First-principles data

Calculations on Rh21NiPt2 in Immm, #71 with r2SCAN yield a total magnetic moment per atom of 0.2 Bohr magnetons per atom.

With PBEsol+SOC, we obtain for B2 NiMn (+1% biaxial strain parallel to (001)) a total magnetic moment per atom of 2.1 Bohr magnetons per atom.

With BLYP, we obtain for CoPd5 in R32, #155 a total magnetic moment per atom of 0.6 Bohr magnetons per atom.

With PBEsol+SOC, we obtain for PdCo2Pt5Ni2 in P2/m a total magnetic moment per atom of 0.7 Bohr magnetons per atom.

Calculations on La4Co3Zn in Pmm2 (on the lattice of La4Pt3Zn) with PBEsol yield a total magnetic moment per atom of 0.1 Bohr magnetons per atom.

Calculations on Rh2Ni7 in Fmmm, #69 with HSE06 (remark: doubtful: the cell isn't fully relaxed) yield a total magnetic moment per atom of 1.0 Bohr magnetons per atom.

Calculations on PtCo2PdNi4 in Pmmm (+1% uniaxial strain along [100]) with PBEsol yield a total magnetic moment per atom of 0.9 Bohr magnetons per atom.

Calculations on V4CdO10 in Amm2 (+1.5% uniaxial strain along [001]) with r2SCAN yield a total magnetic moment per atom of 0.1 Bohr magnetons per atom.

Calculations on Pd9Ni2Au in P4/mmm, #123 with mBEEF yield a total magnetic moment per atom of 0.4 Bohr magnetons per atom.

With PBEsol+SOC, we obtain for GdOH in R-3m (+3% biaxial strain in the (0001) plane, other dimensions held) a total magnetic moment per atom of 2.3 Bohr magnetons per atom.

With PBEsol+SOC, we obtain for MnCoAl in I4mm, #107 a total magnetic moment per atom of 1.0 Bohr magnetons per atom.

Calculations on VRu5ZrN7 in R3m, #160 with r²SCAN+rVV10 yield a total magnetic moment per atom of 0.2 Bohr magnetons per atom.